Calculated properties

RPBE on r2SCAN geometries gives a platinum-for-ruthenium substitution in intermetallic Ru$_{2}$Al$_{3}$ in I4/mmm (remark: not checked against measurements) a Pt impurity formation energy, referenced to bulk Pt and bulk Ru of -0.84 eV.

optB86b-vdW on r2SCAN geometries predicts that an indium-for-titanium substitution in titanium boride TiB$_{2}$ in P6/mmm (remark: not checked against measurements; may not be converged with the cell's size) has an In impurity formation energy, referenced to bulk In and bulk Ti of 6.90 eV.

DD-PBE0 on r2SCAN geometries gives an extra Rb atom in porous OSG (SiCOH) with CH3:Si = 2:3 (defect charge +1, E$_{F}$ at mid-gap, mean over cells (lowest-energy site in each)) (remark: not checked against measurements; the glass is a bond-switching model) a solution energy relative to an isolated Rb atom of -3.29 eV.

DFT-r2SCAN gives an antimony interstitial defect in tungsten carbide W$_{2}$C in P$\bar{3}$1m (remark: not checked against measurements; a lower, disordered structure isn't counted) a solution energy of Sb relative to bulk Sb of 8.54 eV.

optB86b-vdW on r2SCAN geometries predicts that a tin-for-scandium substitution in intermetallic ScAl in Pm$\bar{3}$m (chemical potentials bounded by the elemental phases or spontaneous vacancy formation, competing compounds not considered) (remark: not checked against measurements; may not be converged with the cell's size) has a heat of solution of bulk tin at the Sc-rich limit of 1.47 eV and a heat of solution of bulk tin at the Al-rich limit of 0.52 eV.

r2SCAN+rVV10 on rescaled r2SCAN geometries gives a bromine interstitial defect in tantalum carbide TaC in Fm$\bar{3}$m (kick-out geometry (lowest energy), Br in the C site with the ejected C nearby, neighbours of Br: 6 C, 6 Ta, host C moved off lattice positions, Br$_{2}$(g) reference) (remark: not checked against measurements; the small cell strains the interstitial, raising its energy) a solution energy without ZPE correction of 10.33 eV and a solution energy including r2SCAN zero-point energy of 10.36 eV.

PBEsol on r2SCAN geometries predicts that a platinum interstitial defect in rhodium silicide RhSi in Pnma (remark: not checked against measurements; it pushes an atom of Rh off its site) has a solution energy of Pt relative to bulk Pt of 2.81 eV.

PBEsol on rescaled r2SCAN geometries predicts that a bromine interstitial defect in vanadium silicide VSi$_{2}$ in P6$_{2}$22 (lowest-energy site, Br kicks out Si and occupies its site, Br coordinated by 5 V and 9 Si, host Si displaced off-lattice, Br referenced to gas-phase Br$_{2}$) (remark: not checked against measurements; the lowest interstitial has a host atom off its site, which may take a high barrier to reach; in the undisturbed crystal it would dissolve less, bind to vacancies much more strongly and perhaps move faster) has a solution energy without ZPE correction of 7.52 eV and a solution energy including r2SCAN zero-point energy of 7.55 eV.

PBEsol on r2SCAN geometries gives a vanadium-for-tantalum substitution in tantalum nitride TaN in P$\bar{6}$m2 (chemical potentials bounded by the elemental phases or spontaneous vacancy formation, competing compounds not considered) (remark: not checked against measurements) a heat of solution of bulk vanadium at the Ta-rich limit of 0.24 eV and a heat of solution of bulk vanadium at the N-rich limit of -2.43 eV.

DFT-r2SCAN gives interstitial Ru in amorphous MgAl$_{2}$O$_{4}$ (defect charge +1, E$_{F}$ at mid-gap, mean over cells (lowest-energy site in each)) (remark: not checked against measurements; a learned potential made the glass) a solution energy relative to bulk Ru of 4.07 eV and a solution energy relative to an isolated Ru atom of -2.20 eV.

r2SCAN+rVV10 on r2SCAN geometries predicts that interstitial La in amorphous GeO$_{2}$ (defect charge +1, E$_{F}$ at mid-gap, mean over cells (lowest-energy site in each)) (remark: not checked against measurements; a learned potential made the glass) has a solution energy relative to bulk La of -6.80 eV and a solution energy relative to an isolated La atom of -11.01 eV.

PBEsol on rescaled r2SCAN geometries gives the V_Mo–S complex in molybdenum carbide Mo$_{2}$C in Pbcn (S at Mo vacancy, 4 Mo and 2 C neighbours, host C displaced off lattice sites, vacancy formation included, S$_{2}$ gas and elemental Mo references) (remark: not checked against measurements) a solution energy without ZPE correction of 1.84 eV and a solution energy including r2SCAN zero-point energy of 1.87 eV.

optB86b-vdW on r2SCAN geometries predicts that a copper-for-silicon substitution in zirconium silicide ZrSi$_{2}$ in Cmcm (most favorable crystallographically distinct site) (remark: not checked against measurements) has a Cu impurity formation energy, referenced to bulk Cu and bulk Si of 0.17 eV.

DFT-r2SCAN predicts that interstitial In in amorphous TiB$_{2}$ (initially placed in the largest voids and relaxed, averaged over sites) (remark: not checked against measurements; a learned potential made the glass; an estimate, as the glass settled further at some sites; the glass settled further at some sites) has a solution energy relative to bulk In of 1.47 eV.

r2SCAN+rVV10 on r2SCAN geometries predicts that interstitial Rh in amorphous ZrO$_{2}$ (defect charge +3, E$_{F}$ at mid-gap, mean over cells (lowest-energy site in each)) (remark: not checked against measurements; a learned potential made the glass) has a solution energy relative to bulk Rh of 1.66 eV and a solution energy relative to an isolated Rh atom of -4.13 eV.

optB86b-vdW on r2SCAN geometries predicts that a chromium interstitial defect in tantalum silicide TaSi$_{2}$ in P6$_{2}$22 (remark: not checked against measurements) has a solution energy of Cr relative to bulk Cr of 2.79 eV.

PBEsol on r2SCAN geometries predicts that a silver-for-aluminum substitution in intermetallic AuAl$_{2}$ in Fm$\bar{3}$m (remark: not checked against measurements) has an Ag impurity formation energy, referenced to bulk Ag and bulk Al of 0.97 eV.

DFT-r2SCAN predicts that a chromium interstitial defect in molybdenum nitride MoN in Pnma (remark: not checked against measurements; the perfect host can distort, which makes this less sure) has a solution energy of Cr relative to bulk Cr of 4.82 eV.

HSE06 on r2SCAN geometries predicts that interstitial Ir in amorphous CaMgSi$_{2}$O$_{6}$ (defect charge +1, E$_{F}$ at mid-gap, mean over cells (lowest-energy site in each)) (remark: not checked against measurements; a learned potential made the glass) has a solution energy relative to an isolated Ir atom of -3.08 eV.

DFT-r2SCAN gives Sn on Si's site in TiSi2 in Cmcm (the lowest of the inequivalent sites) (remark: not checked against measurements) a Sn impurity formation energy, referenced to bulk Sn and bulk Si of 1.28 eV.

PBE0-D3(BJ) on r2SCAN+rVV10 geometries gives one HF molecule in amorphous phase of GeS$_{2}$ (at one cell's lowest site, centred 3.04 Å from the nearest atom of the undisturbed glass, closest contacts H to S 2.14 Å and F to S 3.04 Å) (remark: not checked against measurements; a learned potential made the glass) an insertion energy (from the gas phase, negative when bound) of -0.40 eV.

PBEsol on r2SCAN geometries predicts that a cobalt-for-silicon substitution in molybdenum silicide Mo$_{3}$Si in Pm$\bar{3}$n (remark: not checked against measurements) has a Co impurity formation energy, referenced to bulk Co and bulk Si of 1.62 eV.

DFT-r2SCAN gives a nickel-for-molybdenum substitution in molybdenum phosphide MoP in P$\bar{6}$m2 (remark: not checked against measurements) a Ni impurity formation energy, referenced to bulk Ni and bulk Mo of 1.67 eV.

DFT-r2SCAN gives interstitial Hf in amorphous Ta$_{40}$W$_{35}$Si$_{25}$ (initially placed in the largest voids and relaxed, averaged over sites) (remark: not checked against measurements; a learned potential made the glass) a solution energy relative to bulk Hf of 1.63 eV.

PBEsol on rescaled r2SCAN geometries predicts that C bound to a monovacancy in Ag in Fm$\bar{3}$m (carbon uptake from CH$_{4}$ with H$_{2}$ evolution, at a site bordered by 6 Ag, counting the cost of creating the vacancy) (remark: not checked against measurements; a site further from the vacancy may bind it more) has a solution energy without ZPE correction of 6.03 eV and a solution energy including r2SCAN zero-point energy of 5.45 eV.

PBEsol on r2SCAN geometries predicts that an extra Ir atom in amorphous Hf2Si2O5N2 (charge +3, Fermi level at mid-gap, mean over cells' lowest sites) (remark: not checked against measurements; a learned potential made the glass) has a solution energy relative to bulk Ir of 4.69 eV and a solution energy relative to an isolated Ir atom of -3.69 eV.

PBEsol on r2SCAN geometries gives interstitial Ga in amorphous Ru$_{50}$Ti$_{50}$ (initially placed in the largest voids and relaxed, averaged over sites) (remark: not checked against measurements; a learned potential made the glass) a solution energy relative to bulk Ga of -0.63 eV and an E$_{sol}$ at the saddle point of the easiest hop, referenced to bulk Ga of 0.66 eV.

RPBE on rescaled r2SCAN geometries predicts that the V_Ir–I complex in iridium oxide IrO$_{2}$ in P4$_{2}$/mnm (I coordinated by 6 O, vacancy formation energy included, I from HI releasing H$_{2}$, removed Ir referenced to elemental Ir) (remark: not checked against measurements) has a solution energy without ZPE correction of 3.83 eV and a solution energy including r2SCAN zero-point energy of 3.86 eV.

optB86b-vdW on r2SCAN geometries predicts that an iron interstitial defect in vanadium nitride VN in P$\bar{6}$m2 (remark: not checked against measurements) has a solution energy of Fe relative to bulk Fe of 7.36 eV.

optB86b-vdW on r2SCAN geometries predicts that a platinum-for-carbon substitution in vanadium aluminum carbide V$_{2}$AlC in P6$_{3}$/mmc (remark: not checked against measurements) has a solution energy of Pt relative to bulk Pt and diamond of 5.38 eV.

DFT-r2SCAN gives In on Ti's site in TiTaN2 in I41/amd (an ordered alloy) (remark: not checked against measurements) an In impurity formation energy, referenced to bulk In and bulk Ti of 5.43 eV.

DFT-r2SCAN gives an added germanium atom in amorphous silicon oxycarbide with 9% C and no H (defect charge +2, E$_{F}$ at mid-gap, mean over cells (lowest-energy site in each)) (remark: not checked against measurements; the glass is a bond-switching model) a solution energy relative to bulk Ge of 2.90 eV and a solution energy relative to an isolated Ge atom of -0.98 eV.